Computed values

Compound & System & Functional & Remark & NQCC C_Q for ¹⁷O [MHz] \\
\hline
InGaZnO4 (amorphous) & O atom (bonded to 2 In and 1 Ga; 3.39 Å from the defect) at an O vacancy (charge 0; the missing O was bonded to 3 In and 1 Zn; nearest metals Zn at 1.6 Å, In at 1.6 Å, In at 2.3 Å, In at 2.5 Å and Ga at 3.6 Å) & HSE06 on r²SCAN geometries & such values missed their lab check; a learned potential made the glass & 5.43 \\